formula  method  remark  activation barrier from the adsorbed reactant [eV]
the reaction SiHCl2* → SiHCl* + Cl* on Mo(110)  RPBE//rev-vdW-DF2  the saddle is mainly another motion than the bond's breaking  0.02